hydroxylated monoclinic HfO2(-111), with 2.3 terminal OH and 2.3 bridging OH per nm², surface Hf atom (bonded to 6 O, and to N of the adsorbate; 1.4 Å below the adsorbate-free surface's top heavy atom; one of 2 alike) beside reacted W(NtBu)2(NMe2)2 (turned into C12H31N4OW (with OH from the slab, on Hf and O)), coverage 0.57 per nm² by r²SCAN ΔSCF on r²SCAN+rVV10 geometries (remark: its lab check passed, but had no case like this; other products may be lower; less sure for a transition metal in a compound) => core-level Hf 4f7/2 binding-energy shift (relative to the substrate's own line) 0.05 eV, initial-state part of the Hf 4f7/2 shift (relative to the substrate's own line) 0.11 eV, final-state (screening) part of the Hf 4f7/2 shift (relative to the substrate's own line) -0.06 eV